Calculated properties

We ran PW91 on Al5 As2 P2 Sb1 (space group No. 119) (in the unit cell of Ga₅P₂As₂Sb) and found that its electron effective mass is 0.36 electron masses. We ran PET-OMat-S (machine-learned potential) on Al2 Bi1 La1 O6 (space group No. 225) and found that its volume is 11.0 Å³ per atom. When Ga1 Ge2 Sb1 Te5 (space group No. 156) ((0001) biaxial strain, ε = +3%) is calculated with rev-vdW-DF2, the volume is 28.9 Å³ per atom. As measured, Li2Te (antifluorite, Fm-3m) at ambient pressure has a = 6.504 Å. As measured, Li2Te (fluorite, Fm-3m) at ambient pressure has a density of 3.39 g/cm³ (X-ray). When antifluorite dilithium telluride (space group No. 225) (under an applied pressure of 2 GPa) is calculated with PBEsol, the lattice constant a is 6.311 Å, the density is 3.739 g/cm³, the mean distance to the nearest neighbour is 2.733 Å, the shortest distance from Li to its first shell of neighbours is 2.733 Å, the longest distance from Li to its first shell of neighbours is 2.733 Å and the change in volume is -6.223 %. When B2 RuAl (space group Pm-3m) (-1.5% biaxial strain in the (001) plane) is calculated with PBEsol, the density of states within about 0.2 eV of the Fermi level is 0.750 states/eV per atom, the mean Fermi velocity is 5.788 10⁵ m/s, the energy relative to the unstrained cell is 6.875 meV/atom and the mean in-plane stress, positive in tension is -5.506 GPa. We ran HSE06@PBE on Au2ZnSiS4 (space group I-42m) (at 2 GPa) and found that its computed band gap is 1.38 eV. When Ge2 Ni2 Pt3 Si3 (space group No. 65) (under an applied pressure of 16 GPa) is calculated with PBE+D3(BJ), the longest distance from Si to its first shell of neighbours is 2.653 Å and the change in volume is -9.266 %. We ran PBE on O6 Sc1 Sr2 V1 (space group No. 123) (under an applied pressure of 6 GPa) and found that its computed band gap is 0.00 eV. We ran WC on cubic Laves phase LuAl2 (space group Fd-3m) (remark: without LO-TO splitting) and found that its highest zone-center phonon is 446 cm⁻¹. When GePb2C3 (space group P3m1) is calculated with rev-vdW-DF2, the formation energy is 1.34 eV per atom. When C1 N2 Nb1 Zr2 (space group No. 71) is calculated with PET-OMat-S (machine-learned potential) (remark: without LO-TO splitting), the highest zone-center phonon is 604 cm⁻¹. When Hf1 O6 Pb1 Sc2 (space group No. 31) is calculated with MACE-MPA-0 (machine-learned potential), the lowest optical phonon at the zone centre (negative if imaginary) is 68.40 cm⁻¹. When Bi1 Ni2 P1 Sr1 (space group No. 107) is calculated with r2SCAN, the density of states within about 0.2 eV of the Fermi level is 0.772 states/eV per atom. We ran PBEsol on Cd1 S1 Se2 Zn2 (space group No. 156) (remark: doubtful) and found that its static dielectric constant is 10.3. When Pb1 Si1 (space group No. 186) (under an applied pressure of 2 GPa) is calculated with PBEsol, the density of states within about 0.2 eV of the Fermi level is 0.076 states/eV per atom. When Al1 In1 O3 (space group No. 167) is calculated with PBEsol, the bulk modulus is 197 GPa.